Calculated properties

| crystal | symmetry | functional | remark | volume [Å³/atom] |
|---|---|---|---|---|
| SnCuBa | No. 12 | DFT (PBEsol) | - | 28.3 |
| PtCu3Ni4Co2 | No. 5 | PET-OMat-S (machine-learned potential) | - | 11.6 |
| Br4I3Cl | Imm2 | r2SCAN+D3(BJ) | - | 35.1 |
| CaCl2-type platinum dioxide | - | r2SCAN+D3(BJ) | - | 10.6 |
| RhIrCo2Y2 | No. 12 | r2SCAN meta-GGA | not the ground state; doubtful | 16.8 |
| Te3P4 | No. 12 | rev-vdW-DF2 | - | 22.5 |
| GeSi6C | R3m | r2SCAN+SOC | - | 18.1 |
| ordered Ta0.25Nb0.75Ni3 | No. 71 | DFT (PBEsol) | - | 11.9 |
| CsKNa2SeTe | P4mm | PET-OMat-S (machine-learned potential) | - | 35.7 |
| ordered Sr0.2Ca0.8O | No. 12 | HSE06 hybrid DFT | - | 14.5 |
| ordered Sr0.5Ca0.5NbO3 | No. 121 | r2SCAN+rVV10 | - | 12.6 |
| Ga4CoRuSc3 | No. 174 | r2SCAN meta-GGA | - | 16.3 |
| Sn2AuNi3Sb | No. 1 | HSE06 hybrid DFT | - | 17.2 |
| Al2Nb3 | No. 127 | PET-MAD-S 1.6 (machine-learned potential) | - | 17.1 |
| NbHf4N5 | No. 87 | DFT (PBEsol) | - | 11.2 |
| RbGaPH | P3m1 | r2SCAN+D3(BJ) | - | 20.9 |